| Crystal | System | Theory | Remark | Valence band maximum below the vacuum level [eV] |
|---|---|---|---|---|
| tungsten molybdenum sulfide WMoS4 | 2D sheet | PW91 | - | 5.94 |
| Sb2 Sc2 Se3 Te3 | 2D sheet | LDA | doubtful | 5.57 |
| WMoO6 | sheet, +2.4% uniaxial strain along a shortest lattice vector, other dimensions held | HSE06@PBE | doubtful | 9.23 |
| Sn2SSe3 | sheet | HSE06 | doubtful | 6.67 |
| S1 Se1 Sn2 | 2D sheet, uniaxial ΔL/L0 = +3.2% along the in-plane direction orthogonal to a shortest lattice vector | HSE06@PBE | - | 4.69 |
| tungsten molybdenum selenide WMoSe4 | 2D sheet, in-plane εxx = εyy = +2% | PBE0@PBE | - | 5.87 |
| lead phosphide PbP | 2D sheet | PBEsol | - | 5.35 |
| Al2 S1 Se1 | 2D sheet | PBEsol | - | 5.97 |
| BiSbS3 | sheet, -1.6% biaxial strain in its plane | LDA | doubtful | 6.14 |
| chromium oxide bromide | 2D sheet | WC | - | 5.16 |
| Ge1 I2 La1 Y1 | 2D sheet, in-plane εxx = εyy = +0.75% | HSE06@PBE | doubtful | 5.01 |
| Mo1 S2 Se6 W3 | 2D sheet, in-plane εxx = εyy = +3% | PW91 | doubtful | 5.19 |
| titanium tin sulfide TiSn2S6 | 2D sheet | LDA | - | 6.48 |
| Ge1 Se2 Sn1 | 2D sheet | PBEsol | doubtful: the k-points may have missed a band edge, or a crossing of bands | 4.21 |
| vanadium(IV) sulfide | 2D sheet | PBE | - | 5.96 |
| In1 Sb1 Se1 Te2 | 2D sheet | r2SCAN | doubtful | 5.63 |
| Ga2SeS | sheet | SCAN | doubtful | 6.40 |
| germanium(II) selenide | 2D sheet | LAK | - | 4.80 |
| SnSiS2Se2 | sheet, +1.2% biaxial strain in its plane | HSE06@PBE | doubtful | 6.27 |
| copper indium selenide | 2D sheet | PBE | - | 5.24 |
| Pt1 S2 Se2 Sn1 | 2D sheet, in-plane εxx = εyy = +2.4% | optB88-vdW | - | 5.92 |
| diantimony triselenide | 2D sheet, in-plane εxx = εyy = -1% | PBEsol+D3 | - | 5.07 |
| bismuth indium telluride BiInTe3 | 2D sheet | r2SCAN+D3(BJ) | doubtful | 5.37 |
| S3 Se1 Sn2 | 2D sheet | PBE | doubtful | 6.49 |
| Cl3 Ga4 N3 | 2D sheet, -2% uniaxial strain along the shortest lattice vector | HSE06@PBE | doubtful | 7.41 |
| CoOCl | sheet | PBE+U | - | 6.61 |
| InGaTe2 | sheet | HSEsol | doubtful | 5.87 |
| S1 Sn2 Te1 | 2D sheet, in-plane εxx = εyy = +4% | PBE | - | 4.50 |
| ruthenium titanium chloride RuTiCl6 | 2D sheet | PBEsol | - | 5.91 |
| GaTe | sheet | PBE+D3(BJ) | - | 5.33 |
| SnSe | sheet | LDA | - | 4.25 |
| Pt1 S2 Se2 Zr1 | 2D sheet, in-plane εxx = εyy = -0.75% | PBEsol | doubtful | 5.29 |